Simulation summary

[HISS] Ga3Ta2Hf3 (No. 162): electronic DOS in a window of about ±0.4 eV centered on the Fermi energy = 0.329 states/eV per atom
[HSE06+D3(BJ)] WNb2S4Se2 (No. 8), 2D sheet, 2 layers thick: electronic DOS in a window of about ±0.2 eV centered on the Fermi energy = 0.492 states/eV per atom
[HSE06] Ni2HfSi2 (No. 139), Ca-for-Hf substitution, substitution level 1/5 (remark: doubtful: it includes the strain energy of another functional's geometry): substitution energy = 1.23 eV
[HSE06] Al2Ti (No. 65), Sn-for-Al substitution (site 1 of 3), substitution level 1/24: electronic DOS in a window of about ±0.4 eV centered on the Fermi energy = 0.311 states/eV per atom